Calculated properties

An O atom (bonded to 2 Ga and 1 Zn; 2.39 Å from the defect) at an O vacancy (charge +2; the missing O was bonded to 1 In and 2 Ga; nearest metals Ga at 1.9 Å, Ga at 2.0 Å, In at 2.4 Å, Ga at 3.3 Å and Ga at 3.5 Å) in InGaZnO4 (amorphous, low density, 4.75 g/cm³) was studied in r2SCAN (remark: such values missed their lab check; a learned potential made the glass; the sign means little, as η is near 1), where its nuclear quadrupole coupling constant C_Q of ¹⁷O equals -4.86 MHz and its electric-field-gradient (EFG) asymmetry η equals 0.96.